formula, case, theory, remark, result
"Si(111), with one H on each top Si atom", "etch step (*Si)GeF3 → *SiF + GeF2(g) (GeF2 leaving), 1.15 nm² cell", HSE06-D3(BJ)//r2SCAN+rVV10, r2SCAN+rVV10 missed its lab check on desorption, reaction energy (products separated) 0.55 eV
surface step NH₃* + O* → NH₂* + OH* on an Ru(101̄5) slab carrying 8.9 preadsorbed O atoms per nm², 1.35 nm² cell, r2SCAN+rVV10//rev-vdW-DF2, "not checked against measurements; the layer rearranges into a higher form than its reference, and a lower one may exist; the search may have missed a lower arrangement of the layer", Δ_rE for separately adsorbed species 0.21 eV
reaction AlH* → Al* + H* on Al-terminated D023-ZrAl3(110), -, optB88-vdW//rev-vdW-DF2, this method puts whole depositions too far uphill, Δ_rE for separately adsorbed species -0.19 eV
Si₃₀B₈O₇₂ glass (a borosilicate with cation ratio B:Si = 4:15), "reaction Si-O + NH3 → Si-NH2 + H-O of one molecule with one Si-O bond, at one 1.61 Å bond picked as typical, with the attacked Si bonded to 4 O, and the leaving O to 2 Si at an angle of 153° to the bond", PBE0-D3(BJ) on r2SCAN+rVV10 geometries, the same calculation in r2SCAN+rVV10 missed its lab check on reaction energies; the glass is a bond-switching model, "reaction energy ΔE referenced to the isolated molecule and the bare glass, negative if favorable 0.87 eV"